Calculated properties

MoAs2Te2 (space group P3) by the study of doping limits (r2SCAN+rVV10, against HSE06's band edges) => E_pin(p-type) − E_VBM -0.36 eV, E_CBM − E_pin for n-type doping 0.14 eV
gadolinium oxyorthosilicate (Gd2SiO5) (space group P21/c) by DFT-r2SCAN => shear elastic modulus 58 GPa, Young's modulus E 152 GPa
ScTiN2 (space group R-3m), neutral point defect V_N by DFT-r2SCAN => change in total cell magnetization due to one vacancy 0.00 μ_B
SbTe3 (space group P-3m1) by r2SCAN+rVV10 => exfoliation energy normalised by in-plane area 23.3 meV Å⁻², exfoliation energy without dispersion correction 6.1 meV Å⁻²